HgBeTe2 (I-42d), bands: hse06, direction: fastest, kelvin: 300, field: 100, length: 50, height: 0.078 by ensemble Monte Carlo (on r²SCAN's valleys corrected by HSE06, with an input set by hand) (remark: with an input chosen by hand) => electron peak velocity v_peak 0.76 10⁷ cm/s, electric field to reach 90% of the maximum electron drift velocity 66 kV/cm, relative decrease in electron velocity between the peak-velocity field and twice that field 8 %, electron vd (100 kV/cm) 0.75 10⁷ cm/s, ensemble-averaged electron energy at a field strength of 100 kV/cm 0.221 eV, average electron transit velocity for the first 50 nm traveled in a 100 kV/cm field 0.93 10⁷ cm/s
AuSi (101) (Pnma) by r2SCAN => E_surf 0.74 J/m²
Sc2CoGeSi (C2/m), gap: HSE06, wavelength: 365, period: 100, width: 30, height: 150 by Meep, on PBEsol => extinction ratio of the wire grid at 365 nm 26.0 dB, transmittance of the wire-grid polariser at a wavelength of 365 nm 65 %
CdGaPS (Pca21) by DD-RSH-CAM with spin-orbit coupling => computed energy by which the lowest direct gap exceeds the band gap with the DD-RSH-CAM functional 0.00 eV